Calculated properties

- gallium arsenide, Si-vacancy pair (Si_Ga–V_Ga), charge 0, spin 1, about C1 symmetry, nucleus: As with 3 Ga at 2.45 to 2.46 Å, with the most spin: HSE06 (remark: the ground state is unsure; the isotropic part lacks core polarization; in a test radical the isotropic part was over 25% off the all-electron value) ⁷⁵As hyperfine principal component A_1 (ordered by increasing magnitude) 52.0 MHz, ⁷⁵As principal hyperfine coupling constant of intermediate magnitude 56.5 MHz, largest-magnitude principal value of the ⁷⁵As hyperfine tensor 326 MHz
- h-boron nitride, Mg-Si pair (Mg_B–Si_B), defect charge +1, spin quantum number S = 1/2, quasi-C1 symmetry, lattice fixed at experiment: PBEsol on HSE06 geometries spin population summed over all B atoms 0.04 electrons, spin population summed over all Mg atoms 0.01 electrons, spin population summed over all N atoms 0.94 electrons, spin population summed over all Si atoms 0.01 electrons